Computed values

At the r²SCAN+rVV10 level, Ba5Ga4Se10 (Fmm2) shows a V/N of 28.3 Å^3/atom. At the DFT-r2SCAN level, trigonal Co5 Mn1 (P-3m1, No. 164) shows a heat of formation of -0.07 eV/atom. At the G0W0@r²SCAN (with r²SCAN's spin-orbit coupling added) level, CaZnSi<sub>2</sub>O<sub>6</sub> clinopyroxene shows a computed lowest direct G₀W₀ quasiparticle gap including SOC of 7.57 eV and a computed direct QP gap minus fundamental QP gap (G_0W_0, SOC included) of 0.22 eV. At the r²SCAN+rVV10 level, a (0001)-oriented rhombohedral P1 Sb2 Sn4 surface (R-3m, No. 166) shows a surface energy σ of 0.50 J/m2. At the DFT-r2SCAN level, InGaTe (P3m1) shows a rigidity modulus of 19 GPa and an elastic modulus of 48 GPa. According to DFT-r2SCAN, RbBa7Ru16O48 (P-31m) has a net magnetic moment μ of 0.00 μ_B/atom. At the r²SCAN+rVV10 level, GaAlP2 (P-4m2) shows a theoretical density of 3.25 g/cc, an energy relative to the most stable decomposition products of 4 meV atom⁻¹ and a cohesive energy E<sub>c</sub> of 4.09 eV/atom. At the DFT-PBEsol level, the (10-11) surface of Ta4Ni3 (P6/mmm) (no spin) shows a surface energy σ of 2.79 J/m2. According to DFT-r2SCAN, tetragonal Mn2 Ru1 V3 (P4/mmm, No. 123) has a theoretical density of 7.53 g/cc, an energy relative to the most stable decomposition products of 17 meV atom⁻¹, a cohesive energy E<sub>c</sub> of 4.72 eV/atom and a N(E<sub>F</sub>) of 0.63 per eV per atom. At the DFT-r2SCAN level, rhombohedral B<sub>6</sub>O (boron suboxide) (R-3m, No. 166) shows a theoretical density of 2.62 g/cc, an energy relative to the most stable decomposition products of -41 meV atom⁻¹ and a cohesive energy E<sub>c</sub> of 6.47 eV/atom. Experimentally, it has a density of 2.601 g/cm³. According to DFT-r2SCAN, orthorhombic Ir5 La1 Si2 (Immm, No. 71) has a heat of formation of -0.74 eV/atom. According to DFT-r2SCAN, a (100)-oriented tetragonal Ga1 La2 Pt3 Si4 surface (P-4m2, No. 115) (remark: on the LaPtGaSi2 side of (100), S next to La, H to La and Si) has an adsorption energy ΔE<sub>ads</sub> of H<sub>2</sub>S dissociated into neighboring fragments, calculated with r2SCAN of -1.30 eV. According to r²SCAN+U, a (100)-oriented monoclinic Ba5 Co4 Mn1 O14 surface (P2<sub>1</sub>, No. 4) has a surface energy σ of 0.71 J/m2. According to r²SCAN+rVV10, rhombohedral Nd1 Rb1 S2 (R-3m, No. 166) has a bulk modulus B<sub>0</sub> of 45 GPa. According to r²SCAN+rVV10, rhombohedral Ca1 Pb1 Se2 (R-3m, No. 166) has a V/N of 27.6 Å^3/atom. At the r²SCAN+D4 level, rhombohedral As2 S1 Te2 (R-3m, No. 166) shows a V/N of 25.8 Å^3/atom. At the r²SCAN+rVV10 level, hexagonal Cu1 Sb3 Zr5 (P6<sub>3</sub>/mcm, No. 193) shows a net magnetic moment μ of 0.00 μ_B/atom. According to DFT-r2SCAN, L12 Cu<sub>3</sub>Al (Pm-3m, No. 221) has a V/N of 12.1 Å^3/atom. At the DFT-r2SCAN level, triclinic Fe1 Li2 Mg1 O13 Si5 (P-1, No. 2) (remark: the magnetic order is undecided) shows a largest local moment of 3.27 μ_B, a μ_0M_s of 0.00 T and a ferromagnetic stabilization energy relative to the lowest competing magnetic order of 0.0 meV per magnetic atom. At the DFT-r2SCAN level, monoclinic Ba4 O1 Sn2 (P2<sub>1</sub>/m, No. 11) shows a V/N of 39.4 Å^3/atom. At the r²SCAN+rVV10 level, triclinic O2 Pb1 Rb2 (P-1, No. 2) shows a lowest antisite pair formation energy of 0.96 eV. According to DFT-HSE06, CaSb2F8 (C2/m) has a computed direct gap E<sub>g</sub>^dir of 5.98 eV. At the DFT-r2SCAN level, a (0001)-oriented rhombohedral Ca2 Hf7 O16 surface (R-3, No. 148) shows a surface energy σ of 1.31 J/m2. At the r²SCAN+rVV10, averaged at 300 K level, Sr2CaZr3O9 (P4/mmm) shows a mean hole effective mass m<sub>h</sub>* of 2.00 mₑ. According to DFT-HSE06, Zn2Mn2Nb2O9 (P-3c1) has a computed direct gap E<sub>g</sub>^dir of 3.58 eV, a theoretical density of 5.56 g/cc and an energy relative to the most stable decomposition products of 23 meV atom⁻¹. At the DFT-r2SCAN level, hexagonal Ge1 Hf1 Mn1 (P-62m, No. 189) shows a net magnetic moment μ of 0.94 μ_B/atom. At the DFT-PBEsol level, Sr3CuZr4(AsO4)8 (P1) shows a V/N of 14.8 Å^3/atom. According to DFT-r2SCAN, a (100)-oriented tetragonal Al2 Au2 Tb1 surface (P4/nmm, No. 129) has a work function of 4.30 eV. At the r²SCAN+U level, periclase (magnesium oxide) shows a net magnetic moment μ of 0.00 μ_B/atom. At the DFT-r2SCAN level, monoclinic C2 Ta1 Zr2 (C2/c, No. 15) shows a bulk modulus B<sub>0</sub> of 190 GPa. According to DFT-r2SCAN, a neutral missing copper atom (VCu) in tetragonal Cu1 Ga1 Mg2 Se4 (I-42m, No. 121) has a net magnetic moment of the vacancy supercell relative to the pristine supercell of 0.00 μ_B. At the DFT-HSE06 level, orthorhombic As1 In1 Te3 (Cmc2<sub>1</sub>, No. 36) shows a HSE06 band gap of the free-standing monolayer of 0.93 eV.